{"formula": "Mn2C", "sg": "Pnnm", "xc": "r2SCAN meta-GGA", "permittivity at 633 nm (ε1)": 4.5, "permittivity at 633 nm (ε2)": 18}
{"formula": "Ag5BiS4", "sg": "Immm", "xc": "r2SCAN meta-GGA", "mean Bader basin volume (Ag) [Å³]": 21.0, "mean Bader basin volume (Bi) [Å³]": 21.1, "mean Bader basin volume (S) [Å³]": 22.5}
{"formula": "MnZrSe3", "sg": "C2/m", "xc": "r2SCAN shifted to the HSE06 gap", "calculated onset above band gap [eV]": 0.60, "onset of direct absorption at 10 per μm [eV]": 1.94, "direct absorption at 589 nm [per μm]": 15, "efficiency of an ideal solar cell 0.5 μm thick by direct absorption [%]": 18.8}
{"formula": "Sr2Ag2IrO6", "sg": "C2/m", "xc": "r2SCAN meta-GGA", "gap slope with pressure [meV/GPa]": 4.1, "calculated gap slope with log volume [eV]": -0.20, "calculated least direct gap slope with log volume [eV]": -0.20, "log moment slope with log volume": 0.08, "hydrostatic bulk modulus [GPa]": 48.5}
{"formula": "IrCu5", "sg": "C2/m", "xc": "r2SCAN meta-GGA", "mean Bader charge (Ir) [e]": -0.51, "mean Bader charge (Cu) [e]": 0.10}
{"formula": "Zr6NS", "sg": "R32", "xc": "r2SCAN meta-GGA", "absorption of a small sphere in water (400 to 700 nm) [μm²/μm³]": 15, "absorption of a small sphere in water (700 to 1350 nm) [μm²/μm³]": 5.0}
{"formula": "PuIrSn", "sg": "P-62m", "xc": "r2SCAN meta-GGA", "calculated band gap with spin-orbit coupling [eV]": 0.00}
{"formula": "CuNpTiS4", "sg": "Imma", "xc": "r2SCAN meta-GGA", "formation energy [eV/atom]": -1.43}
{"formula": "LaNi2Ir", "sg": "R-3m", "xc": "r2SCAN meta-GGA", "shear modulus [GPa]": 37.9, "Young's modulus [GPa]": 103, "Poisson ratio": 0.36, "density [g/cm³]": 10.2, "hydrostatic bulk modulus [GPa]": 120, "universal anisotropy index": 8.5}
{"formula": "SrLaMg6", "sg": "Amm2", "xc": "r2SCAN meta-GGA", "resistivity times mean free path along worst axis [×10⁻¹⁶ Ω m²]": 19.4}
{"formula": "K2TaSbO6", "sg": "Fm-3m", "xc": "r2SCAN meta-GGA", "calculated least direct gap with spin-orbit coupling [eV]": 3.39}
{"formula": "Ta2Nb3Fe", "sg": "Cmmm", "xc": "r2SCAN meta-GGA", "remark": "metallic, and in good metals electrons carry most of the heat", "bulk over shear modulus": 3.59, "longitudinal sound speed [km/s]": 4.59, "transverse sound speed [km/s]": 2.07, "mean sound speed [km/s]": 2.33, "Debye temperature [K]": 271, "minimum lattice thermal conductivity [W/(m K)]": 0.74}
{"formula": "Ca3Au4In2", "sg": "C2/m", "xc": "r2SCAN meta-GGA", "states at the Fermi level per eV per atom of its element (Ca 3d)": 0.42, "states at the Fermi level per eV per atom of its element (Au 5d)": 0.073, "states at the Fermi level per eV per atom of its element (In 5s)": 0.055, "states at the Fermi level per eV per atom of its element (In 5p)": 0.96}
{"formula": "MgZr3P4", "sg": "P2/c", "xc": "r2SCAN meta-GGA", "mean Bader basin volume (Mg) [Å³]": 5.6, "mean Bader basin volume (Zr) [Å³]": 13.6, "mean Bader basin volume (P) [Å³]": 25.7}
{"formula": "YAg5S4", "sg": "Immm", "xc": "r2SCAN meta-GGA", "formation energy [eV/atom]": -0.64}
{"formula": "ZrPdAl2", "sg": "P4/mmm", "xc": "r2SCAN meta-GGA", "states at the Fermi level [per eV per atom]": 0.31}
{"formula": "Rb2NiS2", "sg": "Immm", "xc": "r2SCAN+rVV10", "formation energy [eV/atom]": -1.01}
{"formula": "Ni2InSe3", "sg": "P-3m1", "xc": "r2SCAN meta-GGA", "nearest neighbours (Ni–Se) [Å]": 2.35, "nearest neighbours (Ni–In) [Å]": 2.75}
{"formula": "Sr3(BH4)3(BO3)", "sg": "Cmc2_1", "xc": "r2SCAN meta-GGA", "nearest neighbours (H–B) [Å]": 1.22, "nearest neighbours (B–O) [Å]": 1.38, "nearest neighbours (Sr–O) [Å]": 2.44}
{"formula": "ordered Rb1.5K0.5O", "sg": "C2/m", "xc": "r2SCAN+rVV10", "nearest neighbours (K–O) [Å]": 2.73, "nearest neighbours (Rb–O) [Å]": 2.80}
{"formula": "silver tetrabromoaluminate", "sg": "P-42c", "xc": "r2SCAN+rVV10", "electron density of states mass [m_e]": 0.34, "effective density of conduction states at 300 K [per cm³]": 5e+18, "distance to the next conduction band [eV]": 1.49, "hole mass [m_e]": 2.0, "hole density of states mass [m_e]": 1.7, "effective density of valence states at 300 K [per cm³]": 5.8e+19}
{"formula": "Na2Cr2SnSe6", "sg": "C2/m", "xc": "r2SCAN with spin–orbit coupling", "magnetic anisotropy constant [MJ/m³]": 0.10, "magnetic anisotropy energy [meV per magnetic atom]": 0.081}
{"formula": "C8H11N3O4", "sg": "P2_1", "xc": "r2SCAN+rVV10", "electrons per atom (filled shells, N 2p)": 3.9, "band centre from the valence band top (filled shells, N 2p) [eV]": -6.13}
{"formula": "C16H32N2O9", "sg": "C2", "xc": "r2SCAN+rVV10", "mean electron effective mass [m_e]": 3.10}
{"formula": "C7H7BrO", "sg": "P2_1", "xc": "r2SCAN+rVV10", "distance to the next valence band [eV]": 0.00}
{"formula": "C9H9ClN2O2", "sg": "P-1", "xc": "r2SCAN+rVV10", "shear modulus [GPa]": 6.0, "Young's modulus [GPa]": 15.9, "Poisson ratio": 0.32, "density [g/cm³]": 1.62, "hydrostatic bulk modulus [GPa]": 14.0, "universal anisotropy index": 5.1}
{"formula": "CsMgUBr6", "sg": "P-31c", "xc": "r2SCAN+U", "band centre from the valence band top (filled shells, Br 4p) [eV]": -3.33}
{"formula": "TiNb12In3", "sg": "Pmmm", "xc": "r2SCAN meta-GGA", "mean Bader basin volume (Ti) [Å³]": 11.9, "mean Bader basin volume (Nb) [Å³]": 18.4, "mean Bader basin volume (In) [Å³]": 21.0}
{"formula": "BaSrYSbO6", "sg": "P222", "xc": "r2SCAN meta-GGA", "electron mass (along c) [m_e]": 0.44, "electron mass (along a) [m_e]": 0.44, "electron mass (along b) [m_e]": 0.45}
{"formula": "Zr2GaC", "sg": "R3m", "xc": "r2SCAN meta-GGA", "interband ε2 (3 eV)": 13, "interband ε2 (5 eV)": 11}
{"formula": "SrAcMo2O8", "sg": "I-4m2", "xc": "r2SCAN+U", "electron density of states mass [m_e]": 6.0, "effective density of conduction states at 300 K [per cm³]": 3.7e+20, "distance to the next conduction band of its spin [eV]": 0.02, "hole mass [m_e]": 8.7, "hole density of states mass [m_e]": 6.6, "effective density of valence states at 300 K [per cm³]": 4.3e+20}
{"formula": "Pd6Cu3In", "sg": "P2_1/m", "xc": "r2SCAN meta-GGA", "formation energy [eV/atom]": -0.24}